{"compound": "pre-reaction complex of the gas-phase oxidative addition W(CO)5 + CH3OH → WH(CH3O)(CO)5", "system": "singlet", "method": "ωB97M-V//ωB97X-D3(BJ)", "remark": "not checked against measurements", "enthalpy at 298 K relative to the separated reactants [kJ/mol]": -98.8}
{"compound": "the reactant complex of the gas-phase abstraction RhCl3 + H → RhCl2 + HCl", "system": "doublet", "method": "PBE0-D3(BJ)//ωB97X-D3(BJ)", "remark": "not checked against measurements; a ground state's spin is unsure", "enthalpy at 298 K relative to the separated reactants [kJ/mol]": -252.5}
{"compound": "reactant complex of the gas-phase abstraction Cu(acac)2 + OH → Cu(CH3C(O)CHC(CH2)O)(acac) + H2O", "system": "triplet; acac: acetylacetonate", "method": "r2SCAN-D4//ωB97X-D3(BJ)", "remark": "not checked against measurements", "enthalpy at 298 K relative to the separated reactants [kJ/mol]": -65.4}
{"compound": "RuHF4···Al(CH3)2F product complex formed by gas-phase ligand exchange between RuF5 and AlH(CH3)2", "system": "quartet", "method": "r2SCAN-D4//ωB97X-D3(BJ) (ωB97X-V for some structures)", "remark": "not checked against measurements", "enthalpy at 298 K relative to the separated reactants [kJ/mol]": -405.4}
{"compound": "the product complex of the gas-phase ligand exchange Co(CH2CHCH2)(CO)3 + SiH3N(CH3)2 → Co(N(CH3)2)(CO)3 + SiH3CH2CHCH2", "system": "singlet", "method": "PBE0-D3(BJ)//ωB97X-D3(BJ)", "remark": "not checked against measurements", "enthalpy at 298 K relative to the separated reactants [kJ/mol]": 102.1}
{"compound": "reactant complex of the gas-phase protolysis Cu(iPr-amd) + CH3OH → Cu(CH3O) + HiPr-amd", "system": "singlet; HiPr-amd: N,N'-diisopropylacetamidine, iPr-amd: N,N'-diisopropylacetamidinate", "method": "PBE0-D3(BJ)//ωB97X-D3(BJ)", "remark": "not checked against measurements", "enthalpy at 298 K relative to the separated reactants [kJ/mol]": -92.3}
{"compound": "the reactant complex of the gas-phase addition MoO2F2 + CH3OH → Mo(OHCH2O)(OH)F2", "system": "singlet", "method": "PBE0-D3(BJ)//ωB97X-D3(BJ)", "remark": "not checked against measurements", "enthalpy at 298 K relative to the separated reactants [kJ/mol]": -55.2}
{"compound": "pre-reactive complex of MoO2Br2 and HOSiH2OSiH2OH leading to MoO(OSiH2OSiH2OH)(OH)Br2 in the gas phase", "system": "singlet; path: proton relay through the neighboring OH; second reactant: a molecular model of a pair of neighbouring silanols; surface modeled: silica", "method": "PW6B95-D3(BJ)//ωB97X-D3(BJ)", "remark": "not checked against measurements", "enthalpy at 298 K relative to the separated reactants [kJ/mol]": -52.6}